DFT results

compound, space group, system, theory, remark, result
Cl at the Σ5 (310)[001] symmetric tilt grain boundary in fcc Rh, -, "substituting for Rh, 4.38 solute atoms per nm²", DFT (r2SCAN), the solute changed the boundary's structure, "minimum Cl–Rh separation 2.34 Å; Bader charge of the Cl solute -0.44 e; increase in normal expansion over the pure, solute-free grain boundary 0.13 Å"
rhodium aluminide, Pm-3m, "chlorine trapped by the aluminum vacancy, Cl with 8 Rh and 6 Al neighbors", DFT (r2SCAN), -, d_min(Cl-Rh) 2.69 Å; d_min(Cl-Al) 2.98 Å; Cl–vacancy distance (vacancy on the nearest ideal Al site) 0.00 Å